First-principles data

* reaction Cu(CH3N(CH3)CH2C(CH3)O)* → Cu* + CH3N(CH3)CH2C(CH3)O* on Al-terminated θ-CuAl2(001): rev-vdW-DF2 (remark: the saddle has no imaginary mode on a rigid slab) Cu-N distance in the transition state (breaking bond) 2.74 Å, net Bader charge on the adsorbate in the transition state -2.46 e, zero-point correction to the forward barrier -0.02 eV